At the LAK on r²SCAN geometries level, Si3Ge (P-4m2) with C on 1.04% of the Si sites (3.8×10²⁰ cm⁻³) (ordered alloy, periodic array of neutral dopants, site beside 4 Si, at the undoped r2SCAN lattice, site symmetry -42m, no spin-orbit coupling) (remark: not checked against measurements; another form is close in energy, and other methods may prefer it) shows a height of the conduction valley at 0.33 of the Γ-to-Z distance above the conduction band minimum in the pristine host of 0.156 eV and a variation with doping of Ec − E_CBM for the valley at 0.33 of the way from Γ to Z of 0.014 eV. At the r²SCAN level, Si3Ge (P-4m2) with Be on 2.08% of the Si sites (7.5×10²⁰ cm⁻³) (ordered alloy, periodic array of neutral dopants, site beside 2 Si and 2 Ge, at the undoped r2SCAN lattice, site symmetry mm2, no spin-orbit coupling) (remark: not checked against measurements; another form is close in energy, and other methods may prefer it) shows a height of the conduction valley at 0.33 of the Γ-to-Z distance above the conduction band minimum in the pristine host of 0.189 eV and a variation with doping of Ec − E_CBM for the valley at 0.33 of the way from Γ to Z of 0.002 eV. According to r²SCAN, the P-4m2 phase of Si3Ge with thallium substituted for 2.08% of its silicon atoms (7.5×10²⁰ dopants per cm³) (ordered alloy, periodic array of neutral dopants, site beside 2 Si and 2 Ge, at the undoped r2SCAN lattice, site symmetry mm2, no spin-orbit coupling) (remark: not checked against measurements; another form is close in energy, and other methods may prefer it) has a height of the conduction valley at 0.33 of the Γ-to-Z distance above the conduction band minimum in the pristine host of 0.189 eV and a variation with doping of Ec − E_CBM for the valley at 0.33 of the way from Γ to Z of 0.001 eV. At the TASK on r²SCAN geometries level, the P-4m2 phase of Si3Ge with antimony substituted for 0.521% of its silicon atoms (1.9×10²⁰ dopants per cm³) (ordered alloy, periodic array of neutral dopants, site beside 2 Si and 2 Ge, at the undoped r2SCAN lattice, site symmetry mm2, no spin-orbit coupling) (remark: not checked against measurements; another form is close in energy, and other methods may prefer it) shows a height of the conduction valley at 0.33 of the Γ-to-Z distance above the conduction band minimum in the pristine host of 0.254 eV and a variation with doping of Ec − E_CBM for the valley at 0.33 of the way from Γ to Z of 0.007 eV.